{"compound": "Ca2YZn2", "space_group": "P4/mbm, No. 127", "method": "r2SCAN", "average Bader charge of Ca [e]": 1.28, "average Bader charge of Y [e]": 0.59, "average Bader charge of Zn [e]": -1.58}
{"compound": "K2CdMnBr6", "space_group": "P21/c", "method": "r2SCAN+U+rVV10", "dNN(Mn–Br) [Å]": 2.68, "dNN(Cd–Br) [Å]": 2.76, "dNN(K–Br) [Å]": 3.24}
{"compound": "CaLa2Te3", "space_group": "P-3m1, No. 164", "method": "r2SCAN+rVV10", "absolute value of the nuclear quadrupole coupling constant of lanthanum [MHz]": 1.50, "La NQR frequency ν_NQR (highest line) [MHz]": 0.321}
{"compound": "Re2N", "space_group": "P6_3/mmc, No. 194", "method": "r2SCAN", "remark": "metallic, and in good metals electrons carry most of the heat", "Pugh's ductility index (B/G)": 2.00, "speed of longitudinal sound waves [km s⁻¹]": 6.11, "transverse sound velocity [km s⁻¹]": 3.35, "Debye velocity [km s⁻¹]": 3.73, "θ_Debye [K]": 494, "κL,min [W/mK]": 1.4}
{"compound": "Y3Mg3IrPdCu", "space_group": "P-6, No. 174", "method": "r2SCAN", "absolute value of the nuclear quadrupole coupling constant of copper [MHz]": 5.18, "Cu NQR frequency ν_NQR (highest line) [MHz]": 2.59}
{"compound": "Li2CoF4", "space_group": "C2/m, No. 12", "method": "r2SCAN+U", "magnetic moment per atom [μB per atom]": 0.00}
{"compound": "CaAgO2", "space_group": "Cmme, No. 67", "method": "r2SCAN", "partial DOS of Ag 4d states at EF per eV and Ag atom": 0.27, "partial DOS of Ca 3d states at EF per eV and Ca atom": 0.008, "partial DOS of O 2p states at EF per eV and O atom": 0.20}
{"compound": "Pd15PtBi4", "space_group": "P4/mmm, No. 123", "method": "r2SCAN", "Im ε_inter at ħω = 0.5 eV": 91, "Im ε_inter at ħω = 0.75 eV": 85, "Im ε_inter at ħω = 1 eV": 56, "Im ε_inter at ħω = 1.25 eV": 38, "Im ε_inter at ħω = 1.5 eV": 34, "Im ε_inter at ħω = 2 eV": 34}
{"compound": "Ca2ZnTeO6", "space_group": "R-3", "method": "HSE06", "calculated E_gap [eV]": 4.15}
{"compound": "Zr2TeSe2", "space_group": "C2/c", "method": "r2SCAN", "EFG Vzz (Zr) [×10²¹ V/m²]": -2.26, "asymmetry parameter of the electric field gradient at Zr": 0.75, "absolute value of the nuclear quadrupole coupling constant of zirconium [MHz]": 9.60, "Zr NQR frequency ν_NQR (highest line) [MHz]": 2.65, "EFG Vzz (Te) [×10²¹ V/m²]": 5.40, "asymmetry parameter of the electric field gradient at Te": 0.28}
{"compound": "RbCoPuCl6", "space_group": "P312", "method": "r2SCAN+U", "formation energy from the elements [eV atom⁻¹]": -1.94}
{"compound": "Gd3TaO7", "space_group": "Cmcm", "method": "r2SCAN", "elastic shear modulus [GPa]": 88.1, "Young's modulus [GPa]": 220, "transverse contraction ratio": 0.25, "mass per unit volume [g/cm^3]": 8.53, "modulus of hydrostatic compression [GPa]": 143, "universal anisotropy index A^U": 0.22}
{"compound": "Nb2PtSn", "space_group": "P4/mmm, No. 123", "method": "r2SCAN", "stiffness coefficient c11 [GPa]": 219, "stiffness coefficient c12 [GPa]": 208, "stiffness coefficient c13 [GPa]": 144, "stiffness coefficient c33 [GPa]": 287, "stiffness coefficient c44 [GPa]": 81.1, "stiffness coefficient c66 [GPa]": 97.0}
{"compound": "NaSr2AcTe4", "space_group": "P2/m, No. 10", "method": "r2SCAN+rVV10", "EFG Vzz (Na) [×10²¹ V/m²]": 0.074, "asymmetry parameter of the electric field gradient at Na": 0.20, "absolute value of the nuclear quadrupole coupling constant of sodium [MHz]": 0.187, "Na NQR frequency ν_NQR (highest line) [MHz]": 0.094, "EFG Vzz (Ac) [×10²¹ V/m²]": -9.42, "asymmetry parameter of the electric field gradient at Ac": 0.13}
{"compound": "TaNb2Se4", "space_group": "C2/m", "method": "r2SCAN", "partial DOS of Ta 5d states at EF per eV and Ta atom": 1.16, "partial DOS of Nb 4d states at EF per eV and Nb atom": 0.31, "partial DOS of Se 4p states at EF per eV and Se atom": 0.082}
{"compound": "Ra3P2S8", "space_group": "P-3m1, No. 164", "method": "r2SCAN+rVV10", "mean Ra Bader volume [Å^3]": 30.1, "mean P Bader volume [Å^3]": 9.6, "mean S Bader volume [Å^3]": 29.7}
{"compound": "Cu2HfTe2Se", "space_group": "C2/m, No. 12", "method": "r2SCAN + SOC", "valence-band spin splitting [meV]": 0.00, "spin-splitting parameter α of the valence band [eV Å]": 0.00, "conduction-band spin splitting Δc [meV]": 0.00, "conduction-band spin-splitting coefficient α [eV Å]": 0.00}
{"compound": "C18H16N14O2Zn", "space_group": "P-1, No. 2", "method": "r2SCAN+rVV10", "electron effective mass for density of states calculations [m_e]": 4.8, "effective density of states in the conduction band at room temperature [cm⁻³]": 2.6e+20, "energy separation between the two lowest conduction bands [eV]": 0.23, "hole eff. mass [m_e]": 5.1, "mdh* [m_e]": 9.1, "effective density of states for holes at room temperature [cm⁻³]": 6.9e+20}
{"compound": "SrCa2As2", "space_group": "P-3m1", "method": "HSE06", "calculated E_gap [eV]": 2.16}
{"compound": "LaIr2Zn9", "space_group": "I4_1/amd, No. 141", "method": "r2SCAN", "mean La Bader volume [Å^3]": 22.4, "mean Ir Bader volume [Å^3]": 21.5, "mean Zn Bader volume [Å^3]": 13.9}
{"compound": "CrMnRh4Al2", "space_group": "P4/mmm, No. 123", "method": "r2SCAN", "dNN(Cr–Rh) [Å]": 2.59, "dNN(Rh–Al) [Å]": 2.59, "dNN(Mn–Rh) [Å]": 2.61}
{"compound": "InMoO4", "space_group": "P-3m1, No. 164", "method": "HSE06", "calculated Eg^dir [eV]": 4.19, "calculated band-gap energy (incl. SOC) [eV]": 4.09}
{"compound": "Rb2In7Bi", "space_group": "P-4m2", "method": "r2SCAN", "ρλ product along the least favorable axis [×10⁻¹⁶ Ω m²]": 129}
{"compound": "YPt2In2", "space_group": "P4/nmm, No. 129", "method": "r2SCAN", "wavelength of the reflectance dip [nm]": 420, "dip reflectance [%]": 39}